Calculated properties

HSE06 gives a strontium–yttrium defect pair (Sr_Hf–Y_Hf) in HfO2 (Pca2_1, orthorhombic) (remark: the host may rearrange around Sr_Hf–Y_Hf(+2); the host may rearrange around Sr_Hf(+2)) an E_b for (Sr_Hf–Y_Hf)^{••} formed from Sr_Hf^{••} + Y_Hf^{×} (energy released on pairing) of 0.27 eV.